Task: estimate the r²SCAN result for Zn2Mg4La [#136].
Answer: width of the hyperbolic range of photon energy 0.00 eV, chroma C* 8, lightness L* 88, redness a* -1, yellowness b* 8 and least plasma energy over polarisations 3.26 eV

Task: estimate the r²SCAN result for Co2Fe [#123].
Answer: width of the hyperbolic range of photon energy 0.00 eV, chroma C* 3, lightness L* 76, redness a* 3, yellowness b* -1 and least plasma energy over polarisations 6.99 eV

Task: estimate the r²SCAN result for Ti3HfC4 [#65].
Answer: width of the hyperbolic range of photon energy 0.00 eV, chroma C* 2, lightness L* 73.4, redness a* 1, yellowness b* 1 and least plasma energy over polarisations 3.65 eV

Task: estimate the r²SCAN+rVV10 result for SnY2Sb [#63].
Answer: width of the hyperbolic range of photon energy 0.00 eV, chroma C* 3, lightness L* 71, redness a* 2, yellowness b* -2 and least plasma energy over polarisations 2.03 eV

Task: estimate the r²SCAN result for FeMo5V6 [#71].
Answer: width of the hyperbolic range of photon energy 0.00 eV, chroma C* 4, lightness L* 82, redness a* -1, yellowness b* 3 and least plasma energy over polarisations 5.58 eV

Task: estimate the r²SCAN result for Hg3Li [#194].
Answer: width of the hyperbolic range of photon energy 0.00 eV, lightness L* 89.6, ratio of the second-greatest to the greatest of the three principal plasma energies 0.81, share of sunlight that a flat surface absorbs 25 %, transmittance of daylight through a film 200 nm thick 0.00 % and plasmonic quality −ε1/ε2 at 555 nm 1.17

Q: What does r²SCAN give for ScTiNi2Sn2 [R3m]?
A: The width of the hyperbolic range of photon energy is 0.00 eV, the chroma C* is 2, the lightness L* is 76, the redness a* is -2, the yellowness b* is 1 and the least plasma energy over polarisations is 2.14 eV.

Q: What does r²SCAN give for PdBaGe2 [#63]?
A: The width of the hyperbolic range of photon energy is 0.00 eV, the chroma C* is 7, the lightness L* is 72, the redness a* is 3, the yellowness b* is 7 and the least plasma energy over polarisations is 2.44 eV.

Task: estimate the r²SCAN+rVV10 result for tetradymite-type Hf2PTe2 [#166].
Answer: width of the hyperbolic range of photon energy 0.45 eV, chroma C* 6, lightness L* 66, redness a* -2, yellowness b* -6 and least plasma energy over polarisations 1.76 eV

Task: estimate the r²SCAN result for W2Ti2C3 [#12].
Answer: width of the hyperbolic range of photon energy 0.00 eV, chroma C* 3, lightness L* 77, redness a* 0.00, yellowness b* 2.7 and least plasma energy over polarisations 3.34 eV

Q: What does r²SCAN give for GaHf3N2 [P63/mmc]?
A: The width of the hyperbolic range of photon energy is 0.00 eV, the chroma C* is 6, the lightness L* is 83, the redness a* is -5, the yellowness b* is 4 and the least plasma energy over polarisations is 2.99 eV.

Task: estimate the r²SCAN result for MnCoGa [P3m1].
Answer: width of the hyperbolic range of photon energy 0.00 eV, chroma C* 4, lightness L* 76, redness a* 3, yellowness b* -3 and least plasma energy over polarisations 2.37 eV